DFT results

transition-state theory on r²SCAN+rVV10 (no better than guessing on published processes) run on bare W(110) surface relative to amorphous SiO2 with 4.1 OH nm⁻², initial uptake of methoxo(methyl)bis(methylcyclopentadienyl)hafnium after the inhibitor (dimethylamino)trimethylsilane (100 Pa; a layer with a one-molecule gap in each cell wherever it stays), precursor at 10 Pa (remark: this method missed its lab check on sticking probabilities; first steps on ideal surfaces, not a film's selectivity; one patch of a glass that a learned potential made; the reference surface relaxed to a lower form; the slab has a lower form; this approach missed its lab check on selectivity; uptake on SiO2 may be too high; uptake on W(110) is rough) finished: log10 of the uptake rate on W(110) over that on SiO2 (150 °C) = 7.7, log10 of the uptake rate on W(110) over that on SiO2 (250 °C) = 7.0